{"formula": "reaction Ir(C2H4)2(acac)* → Ir(C2H4)(acac)* + C2H4* on Ir(111) precovered with 5.0 C2H5 per nm²", "case": "1.61 nm² cell, acac: acetylacetonate", "xc": "rev-vdW-DF2", "remark": "DFT didn't follow the whole path", "stretched Ir-C bond length in the TS geometry (bond breaking) [Å]": 2.82, "abs(ν_imag) at the TS, rigid slab [cm^-1]": 42, "transition-state net Bader charge of the adsorbate [e]": -0.14, "ZPE correction to E_a,fwd [eV]": -0.13}
{"formula": "Ir(CH2CHCH)* → Ir* + CH2CHCH* on the Al/Ir-terminated IrAl(110) surface with 5.9 Al(CH3) nm⁻² preadsorbed", "case": "lateral cell area: 1.02 nm²", "xc": "rev-vdW-DF2", "remark": "the saddle is mainly another motion than the bond's breaking", "stretched Ir-C bond length in the TS geometry (bond breaking) [Å]": 4.22, "abs(ν_imag) at the TS, rigid slab [cm^-1]": 17, "transition-state net Bader charge of the adsorbate [e]": -2.68, "ZPE correction to E_a,fwd [eV]": -0.06}